{"compound": "akimotoite (magnesium metasilicate)", "method": "r2SCAN+U, scaled to measurement", "energy of Mn²⁺'s emission from r2SCAN+U [eV]": 1.77}
{"compound": "trigonal CdAlSbS", "space_group": "P3m1, #156", "method": "r2SCAN", "magnetic moment [μB per atom]": 0.00}
{"compound": "monoclinic YBiTe3", "space_group": "P21/m, #11", "method": "r2SCAN+D4", "bulk modulus [GPa]": 24}
{"compound": "hexagonal Ti2AlN", "space_group": "P63/mmc, #194", "system": "face: (0 0 1)", "method": "r2SCAN", "surface energy of the lowest termination of (001) [J/m²]": 1.97, "work function of the lowest termination of (001) [eV]": 4.00}
{"compound": "monoclinic YSb3S6(20-1)", "space_group": "P21/m, #11", "method": "r2SCAN+rVV10", "surface energy [J/m²]": 0.41}
{"compound": "hexagonal YWN2", "space_group": "P63/mmc, #194", "method": "r2SCAN", "remark": "the magnetic order is undecided", "largest atomic moment [μB]": 0.17, "magnetisation [T]": 0.15, "size of the spin polarisation at Fermi level [%]": 6}
{"compound": "orthorhombic Y3In5", "space_group": "Cmcm, #63", "method": "r2SCAN+rVV10", "bulk modulus [GPa]": 66}
{"compound": "monoclinic GdB2O4(OH)", "space_group": "P21/c, #14", "system": "(100) slab", "method": "r2SCAN", "surface energy [J/m²]": 0.58}
{"compound": "cubic lutetium stannate", "space_group": "Fd-3m, #227", "method": "r2SCAN+U ΔSCF, scaled to measurement", "estimated energy of Ce³⁺'s lowest 4f-5d absorption [eV]": 3.24}
{"compound": "hexagonal LuCo2", "space_group": "P63/mmc, #194", "method": "r2SCAN", "bulk modulus [GPa]": 125}
{"compound": "hexagonal Y4SeS3", "space_group": "P63/mmc, #194", "method": "r2SCAN", "density [g/cm³]": 5.04, "energy above competing phases [meV/atom]": -2, "cohesive energy [eV/atom]": 5.69, "states at Fermi level [per eV per atom]": 0.36}
{"compound": "cubic MgCd3S4", "space_group": "P-43m, #215", "method": "the study of doping limits (r2SCAN+rVV10, against HSE06's band edges)", "n-type doping limit below the conduction-band bottom [eV]": -0.56, "p-type doping limit above the valence-band top [eV]": 0.20}